Calculated properties

gas-phase protolysis Rh(C2H4)2Cp + HCl → Rh(C2H4)2Cl + CpH
functional: PW6B95-D3(BJ)//ωB97X-D3(BJ)
remark: the same calculation in ωB97M-V missed its lab check on transition metals' reaction enthalpies
heat of reaction ΔH at 298 K: 87.3 kJ/mol

Cu2O(100) with 5.6 bridging OH/nm² (model of native copper oxide), reaction [C4H10O3P]* + Ru(tmm)(CO)3 → [C4H10O3P]Ru(tmm)(CO)2* + CO (Ru(tmm)(CO)3 = tricarbonyl(trimethylenemethane)ruthenium) at a full inhibitor layer of butylphosphonic acid (bound by BuPO3H2 + OH* → PC4H10O3* + H2O; 5.6 per nm²), supercell area 1.43 nm², p_gas = 10 Pa
functional: transition-state theory on optB88-vdW//r²SCAN+rVV10
remark: not checked against measurements; from a constrained structure, not a true saddle; the final products' energy is unknown; with estimated vibrations
common logarithm of the net per-site reaction rate in s⁻¹ at 150 °C, competition from other reactions ignored: -77.8
common logarithm of the net per-site reaction rate in s⁻¹ at 250 °C, competition from other reactions ignored: -63.1
common logarithm of the net per-site reaction rate in s⁻¹ at 350 °C, competition from other reactions ignored: -53.1

dissociation of adsorbed CH into C and H adatoms on the Al-terminated RuAl(100) surface
functional: rev-vdW-DF2
remark: this method missed its lab check; the barrier may be too low, as DFT didn't follow the whole path
energy barrier for the surface reaction from the adsorbed initial state: 1.45 eV

a-Si3N4 with 4.3 NH2/nm² and 4.3 NH/nm², RuO4 adsorbed on a full inhibitor layer of methanesulfonic acid (bound by MeSO3H + NH2* → CH3SO3* + NH3; 3.4 per nm²), in-plane cell area 1.16 nm²
functional: transition-state theory on optB88-vdW//r²SCAN+rVV10
remark: not checked against measurements; one patch of a glass that a learned potential made; the slab has a lower form; with estimated vibrations
Arrhenius activation energy for molecular desorption (250 °C): 0.50 eV
log10 of the first-order rate constant for molecular desorption in s⁻¹ at 150 °C: 9.4
log10 of the first-order rate constant for molecular desorption in s⁻¹ at 250 °C: 10.6
log10 of the first-order rate constant for molecular desorption in s⁻¹ at 350 °C: 11.3

otherwise adsorbate-free Si0.5Ge0.5(001) 2×1 surface, epitaxially strained to Si (−2.0%), reaction SiH2* → SiH* + H* (decomposition of an adsorbed fragment; the group's H moves to a surface Ge atom that is bonded to its site) bridging neighbouring atoms of two dimers in one row (Si and Si), in-plane supercell area 2.36 nm²
functional: rev-vdW-DF2//r²SCAN+rVV10
remark: not checked against measurements; one random arrangement of the alloy; the reference surface relaxed to a lower form
reaction energy: 0.53 eV
reaction energy for forming the product at the most favourable site found: 0.04 eV

short-circuited Hf(0001)/wurtzite AlN(0001)/Hf(0001) capacitor, 8 cation planes thick, hcp Hf strained to fit the film, single domain
functional: LDA on r²SCAN+rVV10 geometries
remark: the same calculation in r2SCAN+rVV10 missed its lab check; an interface reacted; includes any change in the interface's bonding
ferroelectric modulation of the electron barrier height (polarisation away from minus towards the electrode): -0.39 eV

first transition state in the aqueous cleavage of the Si-O bond of Si(OH)2-O in the ring Si(OH)2O(Si(OH)2O)2 (a cluster model of strained SiO2) by acid hydrolysis with H3O⁺, 3 further explicit waters, etchant at 1 mol/L, associative path; at this point: Si-O forms
functional: B3LYP-D4/C-PCM
Si(central)–O(leaving) bond length: 1.675 angstrom
magnitude of the imaginary vibrational frequency: 101 cm-1
Si···O distance for the bond being formed: 2.269 angstrom
∠(incoming group···central atom–leaving group): 178 deg

heavily zirconium-doped ZnO (P63mc, 6.25% of the zinc replaced, 2.6×10²¹ dopant atoms/cm³), non-SOC calculation, ordered array of neutral impurities, host at its undoped r2SCAN lattice constants
functional: LAK on r²SCAN geometries
remark: the same calculation in HSE06 missed its lab check
Burstein–Moss shift of the undoped host at the same electron concentration in the rigid-band approximation: 2.721 eV
rigid-band electron optical effective mass of the undoped host at equal carrier density: 0.697 m0
unscreened intraband plasma energy ħω_p of the dopant-free host with the Fermi level rigidly shifted to the same electron density: 3.24 eV

amorphous indium gallium zinc oxide with an atomic ratio of In:Ga:Zn = 1:3:6, Ga atom (bonded to 4 O; to 5 O without the defect; 2.26 Å from the defect) at an O vacancy holding one H (charge +1; as H on metal; the missing O was bonded to 2 Ga and 2 Zn; nearest metals Ga at 1.8 Å, Ga at 2.3 Å, Zn at 2.3 Å, Zn at 2.5 Å and Zn at 3.2 Å)
functional: r2SCAN meta-GGA
remark: not checked against measurements; a learned potential made the glass; without the cell's charged background, about 0.2 eV higher per unit of positive charge; with the core hole its sign may differ
Ga 1s XPS binding energy shift (initial-state approximation) referenced to the mean of all Ga sites in the defect-free film: 0.60 eV
initial-state ΔBE(Ga 1s) vs. the same atom without the defect: 0.50 eV

iridium [#225], relaxed [111] tensile loading at a fixed hydrostatic pressure of 4 GPa, with the pressurized crystal as the stress and strain reference
functional: r2SCAN meta-GGA
remark: past the first instability in r2SCAN
lowest normal-mode frequency of a small supercell at tensile strain ε = 10% (centre-of-mass translations omitted, negative for an unstable mode): -1.71 THz
lowest normal-mode frequency of a small supercell at tensile strain ε = 15% (centre-of-mass translations omitted, negative for an unstable mode): -3.23 THz

SiH3N(CH3)2 on δ-Ni2Si(100), Ni-terminated, in the b < a < c axis setting
functional: detailed balance with unit sticking on r²SCAN+rVV10//rev-vdW-DF2
remark: the same calculation in rev-vdW-DF2 missed its lab check on binding energies; some starts fell apart, so it may be short-lived
log10 k_des (s⁻¹) at 200 °C: -7.9
log10 k_des (s⁻¹) at 300 °C: -3.2
log10 k_des (s⁻¹) at 400 °C: 0.0

Ga-Zn-O in the amorphous phase (Ga:Zn at. ratio 1:2), Ga atom (neighbours O at 1.85, 1.87 and 1.95 Å; nearest metal Zn at 2.81 Å; 1.97 Å from the defect) with the most spin in its sphere at an O vacancy holding one H (charge 0; as H on metal; the missing O was bonded to 2 Ga and 1 Zn; nearest metals Zn at 1.9 Å, Ga at 2.0 Å, Ga at 2.0 Å, Zn at 2.5 Å and Ga at 3.3 Å)
functional: r2SCAN meta-GGA
remark: a learned potential made the glass; it may ionize in a larger cell; this form is never the stable one in HSE06
s-like net spin within the atom's PAW radius: 0.119 electrons
p-orbital spin population in the atom's PAW sphere: 0.107 electrons
d-orbital spin population in the atom's PAW sphere: 0.011 electrons